First-principles data

With r2SCAN, we obtain for Pt₆NbMg (space group P4/mmm) a Nb 4d projected DOS at the Fermi level (states/eV per Nb atom) of 0.27 and a Pt 5d projected DOS at the Fermi level (states/eV per Pt atom) of 0.54.
With r2SCAN, we obtain for Al₄CuPdSr₂ (space group Amm2) a Sr 4d projected DOS at the Fermi level (states/eV per Sr atom) of 0.51, a Pd 4d projected DOS at the Fermi level (states/eV per Pd atom) of 0.15, a Cu 3d projected DOS at the Fermi level (states/eV per Cu atom) of 0.083 and an Al 3p projected DOS at the Fermi level (states/eV per Al atom) of 0.44.